Calculated properties

| Formula | Space group | System | Method | Fermi velocity averaged over the Fermi surface [×10⁵ m/s] |
|---|---|---|---|---|
| Ni3Sn | P63/mmc | r2SCAN structure | hybrid DFT (HSE06) | 6.18 |
| CrB-type TaB | - | r2SCAN structure, axes c < a < b | r2SCAN + SOC | 7.14 |